Simulation summary

1212-type Cu₂YBa₂TlO₇ / DFT (r2SCAN) / shear modulus: 59.2 GPa / Young's modulus: 151 GPa / Poisson ratio: 0.28 / density: 7.21 g/cm³ / hydrostatic bulk modulus: 111 GPa / universal anisotropy index: 0.37
Pd₂Mg₃La₂ [C2/m, no. 12] / DFT (r2SCAN) / shear modulus: 23.6 GPa / Young's modulus: 62.5 GPa / Poisson ratio: 0.32 / density: 5.59 g/cm³ / hydrostatic bulk modulus: 58.5 GPa / universal anisotropy index: 1.1
Cd5(BO3)3Cl [Cm] / DFT (r2SCAN) / shear modulus: 31.1 GPa / Young's modulus: 85.2 GPa / Poisson ratio: 0.37 / density: 5.66 g/cm³ / hydrostatic bulk modulus: 107 GPa / universal anisotropy index: 0.53
Bi₂Pt₂ZrMg [I4̄2d, no. 122] / DFT (r2SCAN) / shear modulus: 43.6 GPa / Young's modulus: 115 GPa / Poisson ratio: 0.32 / density: 11.2 g/cm³ / hydrostatic bulk modulus: 107 GPa / universal anisotropy index: 0.03
Bi₂Ag₂CaBa [P3̄m1, no. 164] / r2SCAN+rVV10 / shear modulus: 26.4 GPa / Young's modulus: 66.1 GPa / Poisson ratio: 0.25 / density: 7.68 g/cm³ / hydrostatic bulk modulus: 40.6 GPa / universal anisotropy index: 1.2
Cu₂YCa₂ [P4/mbm, no. 127] / DFT (r2SCAN) / shear modulus: 20.7 GPa / Young's modulus: 53.7 GPa / Poisson ratio: 0.30 / density: 3.93 g/cm³ / hydrostatic bulk modulus: 44.1 GPa / universal anisotropy index: 0.33
MgMoFe4 [F-43m] / DFT (r2SCAN) / shear modulus: 89.7 GPa / Young's modulus: 221 GPa / Poisson ratio: 0.23 / density: 7.17 g/cm³ / hydrostatic bulk modulus: 138 GPa / universal anisotropy index: 0.19
ReP4 [Pbca] / DFT (r2SCAN) / shear modulus: 126 GPa / Young's modulus: 302 GPa / Poisson ratio: 0.19 / density: 6.54 g/cm³ / hydrostatic bulk modulus: 164 GPa / universal anisotropy index: 0.34 [lab value: density = 6.6 g/cm³ (orthorhombic, 298 K, X-ray density)]